DFT results

Task: estimate the PBEsol+D3(BJ) result for double perovskite Ba2LuBiO6.
Answer: calculated electronic band gap 1.5 eV

Task: estimate the HSE06 result for rhombohedral Mg3 S2 Sn2 Te3 (space group R3m).
Answer: calculated electronic band gap 0.3 eV

Task: estimate the r2SCAN+SOC result for cubic Cd1 In4 La4 Li3 Mg4 (space group P-43m).
Answer: calculated electronic band gap 0.0 eV

Q: What does MN12-SX give for C3H9ClGe (space group P21/m) (at 4 GPa)?
A: The calculated electronic band gap is 6.7 eV.

Task: estimate the B3PW91 result for monoclinic Ca1 Fe1 O1 Te1 (space group P2_1/m) ((001)-plane biaxial strain: -2%).
Answer: calculated electronic band gap 2.8 eV

Task: estimate the HSE06 result for triclinic MnFeAu4Pd3 intermetallic (space group P1).
Answer: calculated electronic band gap 0.0 eV

Task: estimate the HSE06 result for tetragonal platinum gallium germanide (Pt6GaGe) (space group I-42m) ((001)-plane biaxial strain: +0.8%).
Answer: calculated electronic band gap 0.0 eV

Q: What does PBEsol+DMFT give for monoclinic S4 Te2 V1 Zr2 (space group Cm) ([010], [001] shear strain component = +1.5%)?
A: The calculated electronic band gap is 0.0 eV.

Task: estimate the GW (G0W0 from r2SCAN) result for ramsdellite-type titanium dioxide ((100)-plane biaxial strain: +1%).
Answer: calculated electronic band gap 4.1 eV
When unstrained TiO2 (phase not stated) is measured, the band gap is 3.0 eV (bulk).

Task: estimate the HSE06 result for rhombohedral As1 Au1 Cs5 P1 (space group R-3m) (R-3m site ordering, fraction of unlike pairs = 100%).
Answer: calculated electronic band gap 1.4 eV

Q: What does HSE12 give for monoclinic Co3 Fe1 Mn1 Ni2 Pt1 (space group P2/m) ((001) plane strained biaxially by +3.6%, remaining dimensions unchanged)?
A: The calculated electronic band gap is 0.0 eV.

Task: estimate the WC result for cubic As3 Bi1 Ga4 (space group P-43m).
Answer: calculated electronic band gap 0.0 eV

Task: estimate the PBEsol+D3 result for tetragonal calcium gallium oxide (Ca3Ga2O6) (space group I4/mmm) (ε_[100] = +2%, uniaxial).
Answer: calculated electronic band gap 1.5 eV

Q: What does r²SCAN give for orthorhombic francium cesium manganese fluoride (FrCsMnF5) (space group Pmmm)?
A: The calculated electronic band gap is 1.8 eV.

Task: estimate the HSE06 result for monoclinic Cd1 Cl1 Sb1 Te2 (space group C2/m).
Answer: calculated electronic band gap 1.4 eV

Task: estimate the r²SCAN result for trigonal Al1 As2 Ga2 P1 (space group P3m1).
Answer: calculated electronic band gap 1.5 eV